First-principles data

Crystal; Symmetry; Case; Functional; Remark; Result
tetragonal perovskite BTO; -; vanadium incorporated on the titanium sublattice; DD-RSH-CAM; "the perfect host is probably unstable at 0 K; a charge may not be stable; this method missed its lab check"; "highest stable charge q 1 e; lower limit of the stable charge states -3 e"
cubic C (carbon); Fd3̄m, #227; S on C's site at the 30° Shockley partial, Burgers vector 1/6⟨112⟩, line along ⟨110⟩, glide plane (111), core structure: glide set, with its core atoms paired along the line, one defect per 10.1 Å of line; HSE06 on r2SCAN geometries; the same calculation in r2SCAN missed its lab check in Si; "binding energy to the dislocation (positive = attractive) for a mid-gap Fermi level, charge state 0 at the core and +1 in the bulk 3.79 eV; dislocation binding energy of the defect with charge +2, positive if attractive 1.22 eV; dislocation binding energy of the defect with charge +1, positive if attractive 2.97 eV; dislocation binding energy of the defect with charge 0, positive if attractive 4.80 eV; dislocation binding energy of the defect with charge -1, positive if attractive 5.43 eV"
Q³ α-cristobalite SiO₂(101) surface (4.9 SiOH nm⁻²); -; "band of the Si-O stretch of OH bonded to Si (mixed with the bend of OH bonded to Si; motion of the slab's own bonds; 8 modes per cell) at the reacting site before the step In-O-H* + HfCl4 → In-O-HfCl3* + HCl (earlier: InMe3 binds at O-H and loses Me as CH4, then H2O replaces the grafted group's Me with OH, releasing CH4 (twice)), 1.6 nm² per periodic cell"; r2SCAN+rVV10; -; "⟨d⟩ of the stretching bonds 1.621 Å; k_∥ (Cartesian, interatomic, along the bond) 27.4 eV/Å²; contribution of the assigned motion to the band 52 %"
the reaction TiF4* + SiH3* → TiF3* + SiH3F* on Si/Ti-terminated Ti5Si3(0001); -; -; RPBE//rev-vdW-DF2; "this method puts whole depositions too far uphill; the program warned about an electronic state"; reaction energy for separately adsorbed reactants and products -0.33 eV
bare GaSb(110) surface; -; "reaction H2O(g) → OH* + H* (dissociative adsorption; OH goes to the Ga atom and H to the Sb atom) at two bonded surface atoms (bare Ga and bare Sb), in-plane supercell area 1.58 nm²"; HSE06-D3(BJ)//r2SCAN+rVV10; r2SCAN+rVV10 missed its lab check on barriers; "ΔE‡ (from the adsorbed state) 1.64 eV; saddle-point energy relative to the separated reactants 0.85 eV; ΔE‡_rev 0.76 eV"
the reaction N2H4* → NH2NH* + H* on Rh(111) precovered with 3.0 PF3 per nm²; -; 1.01 nm² cell; optB88-vdW//rev-vdW-DF2; not checked against measurements; reaction energy for separately adsorbed reactants and products -0.19 eV
reaction Ir(EtCp)(chd)* + O* → Ir(chd)* + cyclo[C(CH2CH3)(O)CHCHCHCH]* on Ir(211) precovered with 7.7 O per nm²; -; 1.82 nm² cell, chd: 1,3-cyclohexadiene; harmonic transition-state theory on RPBE//rev-vdW-DF2; "an adsorbate's ring lies on the surface, and has nearly left its metal; the path may rise further; only an estimate, as no saddle converged; may be too fast, as any rise to the separated fragments isn't counted"; "log10 of the forward reaction rate per site in s⁻¹ at unit coverages and 200 °C 6.8; log10 of the forward reaction rate per site in s⁻¹ at unit coverages and 300 °C 8.3; log10 of the forward reaction rate per site in s⁻¹ at unit coverages and 400 °C 9.3"
clean (001)-oriented monoclinic HfO₂ surface; -; "O atom (bonded to H and C, and to Hf of the surface; donating an H bond to O) of intact adsorbed iPrOH, 0.95 nm⁻² coverage"; HSE06 ΔSCF on r2SCAN+rVV10 geometries; "its lab check passed, but had no case like this; the surface is metastable, as it has a lower form; at best metastable, as a reacted form is lower; a bond of the surface opens"; "O 1s binding energy (referenced to the vacuum level of the adsorbate-free surface, calibrated to one measured line) 538.88 eV; binding energy offset of the oxygen 1s photoemission peak from the substrate's own peak 2.84 eV"
aqueous Si-N bond cleavage of SiF₂-NH in the SiF₂NH(SiH₂NH) ring (silicon nitride cluster model) by water; -; extra explicit H2O: 3, medium: pure water, mechanism: associative; ωB97M-V/SMD//B3LYP-D4; this method missed its lab check; Gibbs free energy of the product complex relative to the separated reactants at 25 °C -119.3 kJ/mol
SiO2 on Si(001); -; "Si dangling bond (backed by three Si, a model of the Pb1 centre) with added S (charge 0; spin moment 1 μB; 0.3 Å into the Si from the interface; nearest its centre are Si at 1.0 Å, S at 1.0 Å and Si at 2.2 Å) in a stack"; PBEsol on HSE06 geometries; "atoms' shifts narrowly missed their lab check; one small model of the interface"; "defect-induced initial-state ΔE_B(Si 2p) for one atom at a distance of 1.0 Å from the defect center 0.49 eV; defect-induced initial-state ΔE_B(Si 2p) for one atom at a distance of 2.2 Å from the defect center 0.46 eV; defect-induced initial-state ΔE_B(Si 2p) for one atom at a distance of 3.0 Å from the defect center 0.01 eV; defect-induced initial-state ΔE_B(Si 2p) for one atom at a distance of 3.1 Å from the defect center 0.05 eV; initial-state O 1s core-electron binding energy shift (ΔCEBE) induced by the defect on one atom lying 3.5 Å from its centre, the lower in value of 2 classes at that radius -0.10 eV; defect-induced O 1s core-level binding energy shift (initial-state approximation, single atom at 3.5 Å from the defect centre, higher-valued of 2 groups there) -0.02 eV"
the reactant complex of the gas-phase abstraction Ti(CH3)Cl3 + CH3 → Ti(CH2)Cl3 + CH4; -; doublet; PBE0-D3(BJ)//ωB97X-D3(BJ); not checked against measurements; enthalpy relative to the separated reactants at 298 K -4.2 kJ/mol
substrate-free Hf₀.₅Zr₀.₅O₂ film 5 cation layers thick, cut parallel to the (111) plane of the monoclinic P21/c crystal; -; alternating Hf and Zr planes, 3 HCl adsorbed per 49 Å² cell on each surface; r2SCAN+rVV10; "not checked against measurements; sensitive to the arrangement of H; the k-mesh can miss a band edge"; mean electron affinity χ of the two faces, referenced to the bulk conduction band minimum 4.79 eV